Computed values

Crystal, Space group, System, Functional, Remark, Result
Lu2O3, -, "(0001) film, about 12 Å thick, with S for the outermost O", DFT-PBE, doubtful, ionization potential 7.2 eV
In2GaAs2Sb, Imm2, "(010) slab, 6.4 Å film", DFT (LDA), -, ionization potential 4.7 eV
Al2NP, R3m, "(11-20) slab, 3.4 Å film", DFT-PBEsol, -, ionization potential 5.9 eV
cubic CsSnBr3, Pm-3m, -, PET-OMat-S (machine-learned potential), -, atomic volume 41 A^3/atom
InSbSeTe2, R3m, -, PET-MAD-S 1.6+D3(BJ) (machine-learned potential), -, atomic volume 29 A^3/atom
WN, P63mc, "(10-10) surface, 10.1 Å film", rSCAN, -, average DOS within approximately ±0.4 eV of the Fermi level 0.582 states/eV per atom
cadmium mercury telluride Cd2HgTe3, I-4m2, "(100) slab, 9.4 Å film", PET-OMAD-S+D3(BJ) (machine-learned potential), -, surface energy γ 0.4 J/m2
chalcopyrite silver gallium ditelluride, -, "(110) slab, 4.5 Å film", DFT (LDA), doubtful: it includes the strain energy of another functional's geometry, surface energy γ 0.4 J/m2